Formula; Space group; Case; Method; Remark; Result
clean TiN(100) surface; -; "reaction MoO2Cl2 → MoO2Cl* + Cl* at a full inhibitor layer of benzotriazole (bound by benzotriazole → C6H4N3* + ½ H2; 5.0 per nm²), 1.78 nm² of surface per supercell"; optB88-vdW//r²SCAN+rVV10; "not checked against measurements; its electronic state is in doubt"; "TS energy relative to separated reactants 2.39 eV; activation barrier from the adsorbed state 2.95 eV; change in transition-state energy on inhibition, inhibited minus uninhibited, most favourable site on each surface 5.87 eV"
indium gallium zinc oxide (ZnInGaO4); R3m; Sc incorporated on the In sublattice, ordered model, charge q = 0, n_def = 1×10²⁰ cm⁻³; PBEsol (partly with r²SCAN force constants) + T-matrix and Boltzmann transport; "the same calculation in r2SCAN missed its lab check; the real, disordered material conducts heat much less well"; "average phonon-defect scattering rate at 0.5 THz due to the mass difference only 0.0060 ns⁻¹; average phonon-defect scattering rate at 1 THz due to the mass difference only 0.090 ns⁻¹; average phonon-defect scattering rate at 1.5 THz due to the mass difference only 0.48 ns⁻¹; average phonon-defect scattering rate at 2 THz due to the mass difference only 1.0 ns⁻¹; average phonon-defect scattering rate at 3 THz due to the mass difference only 10 ns⁻¹; average phonon-defect scattering rate at 4 THz due to the mass difference only 20 ns⁻¹"
self-localized holes in the peroxide configuration (q = +2) in an amorphous In-Zn-O network with 1 In to every 5 Zn; -; location: within a few Å of O (VBM site), original bonds: Zn 1.88 Å, Zn 2.01 Å, Zn 2.06 Å, Zn 2.09 Å; DD-PBE0; "a learned potential made the glass; not checked against measurements, and a related check on crystals missed; a single hole may be bound too weakly; one site in one model"; effective U parameter (correlation energy) -0.76 eV
amorphous In-Ga-Zn oxide (In:Ga:Zn = 5:1:6); -; "O atom (of a hydroxyl; neighbours In at 2.15 Å (which has 6 O), In at 2.19 Å (6 O), In at 2.37 Å (5 O); H at 0.971 Å; 0.97 Å from the defect) at interstitial H (charge +1; as a hydroxyl; nearest metals In at 2.6 Å, In at 2.6 Å, In at 2.7 Å, In at 2.8 Å and Zn at 3.5 Å), 1 eV broadening, energy scale calibrated to ZnO's measured peak"; r²SCAN with a full core hole; "such values missed their lab check; a learned potential made the glass; includes a lasting rearrangement of the glass"; "oxygen K-edge XAS onset (0.25 Mb cross-section threshold) 533.24 eV; center of gravity of the O K-edge absorption from 528 to 548 eV 539.29 eV; E_peak (O K-edge XAS, peak 1 of 3) 535.5 eV; photon energy of O K-edge absorption peak 2 of 3 539.6 eV; energy position of peak 3 of 3 in the O K-edge absorption spectrum 543.3 eV"
bare Si(100), with buckled dimers (p(2×2)); -; Sn atom (bonded to 4 N) of intact adsorbed Sn(NMe2)4, coverage 0.85 per nm²; PBEsol ΔSCF on r²SCAN+rVV10 geometries; "not checked against measurements; at best metastable, as a reacted form is lower; less sure, as electrons probably drifted into a level that the hole pulls down"; core-level Sn 3d5/2 binding-energy shift (relative to Sn bonded to 4 N in gaseous Sn(NMe2)4) -0.08 eV
Ge dangling bond back-bonded to three O atoms near the GeO2/Ge(001) interface; -; 3.7 Å into the amorphous GeO2 from interface 2, total charge 0, reaction: Ge-H + H2O → Ge-OH + H2; HSE; "one path at one site in one model; not checked against measurements"; forward energy barrier 2.37 eV
Ni adatom on free-standing 1H-MoSe2 monolayer with a MoSe_6 vacancy, one Mo removed with all six nearest Se; -; relaxed adsorption geometry; r²SCAN+rVV10; -; "q_Bader(Ni) -0.12 e; atomic moment of nickel by Hirshfeld analysis 0.42 Bohr magnetons; total spin magnetic moment 2 Bohr magnetons; r_min(Ni–Se) 2.25 Å; r_min(Ni–Mo) 2.35 Å"
CsCl-type OsAl(110) roughened by a half-monolayer strip of its own atoms between two straight steps; -; steps about 12.7 Å apart, 76 Å² surface cell; PBEsol + Boltzmann transport; "the same calculation in r2SCAN missed its lab check on pure metals; the bare face reconstructs in a wider cell"; "diffusivity of surface scattering, 1 - p (0 if perfectly specular) 0.727; direction-averaged (ρ − ρ_bulk)·d per surface of a thick film 7.88 μΩ cm nm; excess resistivity–thickness product per surface in the thick-film limit, with current along the [001] step edges 1.95 μΩ cm nm; Δρ·d per surface (thick-film limit, current along [1-10], across the steps) 13.86 μΩ cm nm"
amorphous In-Ga-Zn oxide (In:Ga:Zn = 1:3:2); -; "O atom (of a hydroxyl; neighbours Ga at 1.86 Å (which has 4 O), In at 2.13 Å (5 O); H at 0.973 Å; 0.97 Å from the defect) at interstitial H (charge +1; as a hydroxyl; nearest metals Ga at 2.3 Å, Zn at 2.7 Å, In at 2.7 Å, Ga at 2.9 Å and In at 2.9 Å), 1 eV broadening, energy scale calibrated to ZnO's measured peak"; LAK with a full core hole on r²SCAN geometries; "such values missed their lab check; a learned potential made the glass"; "oxygen K-edge XAS onset (0.25 Mb cross-section threshold) 534.29 eV; center of gravity of the O K-edge absorption from 528 to 548 eV 539.36 eV; E_peak of the O K-edge absorption (single peak) 536.9 eV"
substitutional Cl on the O site in amorphous In-Zn-O (In:Zn = 1:2); -; former O site (originally 3 × Zn at 1.92/1.99/2.08 Å, 1 × In at 2.10 Å), E_F at CB edge, vs. 1/2 Cl2 and 1/2 O2; HSE06 (relaxed in HSE06); "a learned potential made the glass; not checked against measurements; one site in one model"; defect formation energy E^f[X^q] for q = +1 1.34 eV
ZnO (P63mc) with Si on 2.08% of the Zn sites (8.8×10²⁰ cm⁻³); -; periodic array of neutral dopants, at the undoped r2SCAN lattice; r²SCAN; not checked against measurements; Δ_SOC(E_F − E_C) for the undoped host with rigid bands at the same electron concentration n 0.000 eV
surface-chlorinated monoclinic HfO2(-111) (Cl coverage: 9.2 atoms/nm²); -; reaction HfBr* + Cl* + HBr(g) → HfBr2* + HCl(g) at a top Hf atom (originally bonded to 4 O and 3 Cl), periodic surface cell, 1.31 nm² in area; rev-vdW-DF2//r²SCAN+rVV10; "not checked against measurements; includes the strain of a crowded layer; may include a rearrangement of the surface"; reaction energy for uptake of the ligand 0.03 eV
reaction Al(acac)Cl* → Al(acac)* + Cl* on Al-terminated θ-CuAl2(001); -; acac: acetylacetonate; rev-vdW-DF2; "this method puts whole depositions too far uphill; the surface itself rearranges"; Δ_rE for separately adsorbed species 0.75 eV
gaseous BF(OH2); -; name: aquafluoroboron; binary-encounter-Bethe (BEB) theory on Hartree-Fock orbitals with an ωB97M-V threshold; not checked against measurements; "total electron-impact ionization cross section at 100 eV 5.02 Å²; total electron-impact ionization cross section at 200 eV 4.29 Å²; total electron-impact ionization cross section at 500 eV 2.69 Å²; total electron-impact ionization cross section at 1000 eV 1.68 Å²"
HfZrO4; Pc; Ge migration by the interstitial mechanism, an ordered alloy, path: the lowest for long-range travel along one line, charge 0; r²SCAN; not checked against measurements; activation energy for migration 1.36 eV
β-Si3N4(0001) slab covered with 6.0 F/nm² and 6.0 NH/nm²; -; etch step (*N)2(*NH)SiF + CH3F(g) → (*N)2SiF2 + *NH(CH3) (CH3F breaking the Si-N back bond (to *NH)), simulation box with 1.50 nm² in-plane area; r²SCAN+rVV10; not checked against measurements; "pre-reaction adsorption energy (negative = favorable) -0.41 eV; reaction energy from separated reactants to product 1.95 eV"
P6_3mc AlN; -; (0001)-oriented film, -2% biaxial strain; DFT-LDA; the same calculation in HSE06 missed its lab check; theoretical band gap E_g 4.77 eV
gas-phase reaction Mo(OEt)4 → Mo(OH)(OEt)3 + C2H4; -; -; r²SCAN-D4//PBE0-D3(BJ); "not checked against measurements; a ground state's spin is unsure"; molar enthalpy of reaction, Δ_rH_m, at 298 K 69.8 kJ/mol
the reaction CH3C* → CH3* + C* on Si-terminated hexagonal MoSi2(10-11); -; -; optB88-vdW//rev-vdW-DF2; not checked against measurements; Δ_rE for separately adsorbed species -0.08 eV
rutile cell of 8 TiO2 formula units in which 1 In and 1 Ta occupy Ti sites; -; energetically most favorable arrangement found, no external stress, P1 space group, axes of the rutile parent cell with a ≤ b, single-domain fixed-cell response at 0 K; GGA-PBEsol; "the same calculation in r2SCAN+rVV10 missed its lab check; functionals give different space groups; seems to include a switch that may be irreversible; the cell is polar, so this may be a frozen ferroelectric's response; undoped rutile TiO2 comes out much too soft"; "effective dielectric constant along the b axis over a ±1 MV/cm field range 207; induced polarization along b at 1 MV/cm (stiffer sense) 15.66 μC cm⁻²; W_st (1 MV/cm, E ∥ b, stiffer sense) 8.35 J/cm³; b-axis polarization induced by a 1 MV/cm field of the softer polarity 20.84 μC cm⁻²; stored energy density U under an electric field of 1 MV/cm in the more polarizable sense along b 5.03 J/cm³"
6R-calcium disilicide; R-3m; (0001) surface orientation, [11-20] transport direction, no grain boundaries, purely diffuse surface scattering; r²SCAN + a Boltzmann size-effect model; "not checked against measurements; its bulk resistivity comes from a calculation that missed its lab check"; "295 K resistivity of a square nanowire, 5 nm × 5 nm cross-section 79.0 μΩ·cm; 295 K resistivity of a square nanowire, 10 nm × 10 nm cross-section 55.1 μΩ·cm; 295 K resistivity of a square nanowire, 20 nm × 20 nm cross-section 41.7 μΩ·cm"
Mo/Ru(0001) (single adatom, B step, triangular microfacet); -; -; transition-state theory on PBEsol; the same calculation in r2SCAN+rVV10 missed its lab check on barriers; "single-path hop rate of a step-attached adatom along the step foot at 25 °C 0.59 s⁻¹; single-path hop rate of a step-attached adatom along the step foot at 100 °C 200 s⁻¹; single-path hop rate of a step-attached adatom along the step foot at 250 °C 150000 s⁻¹; single-path hop rate of a step-attached adatom along the step foot at 400 °C 6e+06 s⁻¹"
wurtzite AlN co-doped with Zn (25% of cation sites) and Si (25% of cation sites); -; unstressed single-domain crystal, disorder represented by a single Al24Zn12Si12N48 quasirandom cell; r²SCAN+rVV10; this method missed its lab check; "piezoelectric tensor component d33 3.6 pm/V; piezoelectric tensor component d31 -1.7 pm/V; piezoelectric tensor component d15 -2.8 pm/V; d33,f (clamped film, along c) 2.74 pm/V"
the reaction Ti(N(CH3)2)(Cp)* → Ti(N(CH3)2)* + (Cp)* on Si/Ti-terminated C54-TiSi2(131) (axes a < b < c); -; -; r²SCAN+rVV10//rev-vdW-DF2; this method puts whole depositions too far uphill; Δ_rE for separately adsorbed species 1.03 eV
Pb3La5As; P63/mcm; relaxed using the r2SCAN functional; PBEsol + Boltzmann transport with a constant mean free path; "the same calculation in r2SCAN missed its lab check; its Fermi surface is small, so slight doping could change this greatly; the mean Hall coefficient's sign depends on the scattering that is assumed"; "weak-field ordinary Hall coefficient at 295 K with the magnetic field along the a axis 20.1 ×10⁻¹⁰ m³/C; ordinary Hall coefficient R_0 in the low-field limit (T = 295 K, H ∥ c, negative for electrons) -273 ×10⁻¹⁰ m³/C; ordinary ⟨R_H⟩ (295 K, B → 0, orientation average) -77.5 ×10⁻¹⁰ m³/C"
second transition state in the aqueous cleavage of the Si-C bond of SiF3-CH3 (a cluster model of a low-k organosilicate) by OH⁻; -; "4 further explicit waters, etchant at 1 mol/L, associative path; at this point: Si-O forms"; ωB97M-V/SMD//B3LYP-D4; -; "Si-C WBO (bond to leaving group) 0.74; IAO-derived charge of the silicon center 1.87 e; IAO-derived partial atomic charge on the C being displaced -0.92 e; Wiberg bond order of the Si–O bond being formed 0.16"
Si2H6 adsorbed on Mo(111); -; -; detailed balance with unit sticking on rev-vdW-DF2; "this method missed its lab check on binding energies; some starts fell apart, so it may be short-lived"; "log10 of the desorption rate constant in s⁻¹ at 200 °C -4.8; log10 of the desorption rate constant in s⁻¹ at 300 °C -1.0; log10 of the desorption rate constant in s⁻¹ at 400 °C 1.7"
H-atom loss on electron ionization of gaseous SiH2(CF3) (products: SiH(CF3)⁺ + H + 2 e⁻); -; -; CCSD(T)//ωB97X-D3(BJ); not checked against measurements; thermochemical threshold E_th(0 K) 12.45 eV
boron nitride (BN); F-43m; Sn incorporated on the B sublattice; DD-RSH-CAM; "a further charge may be stable; this method missed its lab check"; "q_max (stable charge states) 1 e; minimum stable charge q_min 0.00 e"
clean Si(001)-2×1, with its top layer of As; -; reaction Sb (adatom) + As (top layer) → Sb (top layer) + As (adatom) (incorporation of an adatom), 2.36 nm² cell; rev-vdW-DF2//r²SCAN+rVV10; not checked against measurements; incorporation energy E_inc, negative for favourable incorporation 0.34 eV
α-quartz silicon dioxide; -; Re incorporated on the Si sublattice, charge -1, spin 2, about C2 symmetry, nucleus: Re with 4 O at 1.95 to 1.98 Å, part of the defect and with the most spin; HSE; "transition-metal guests' couplings missed their lab check; the ground state is unsure; the orbital term is left out, and may be large"; "isotropic ¹⁸⁷Re hyperfine coupling a 973 MHz; axial ¹⁸⁷Re hyperfine coupling b (A∥ = a + 2b) -7.17 MHz"
nitrogen adatom layer on the aluminum-terminated NiAl(100) surface; -; slab area 1.0 × 10⁻¹⁴ cm² per cell; r²SCAN+rVV10//rev-vdW-DF2; "not checked against measurements; lies above a mixture of thinner and denser layers in rev-vdW-DF2"; "E_f per adsorbate at 6.0 nm⁻² (average, referenced to N2(g)) -1.63 eV; E_f per adsorbate at 8.0 nm⁻² (average, referenced to N2(g)) -1.65 eV; E_f per adsorbate at 10.0 nm⁻² (average, referenced to N2(g)) -1.59 eV"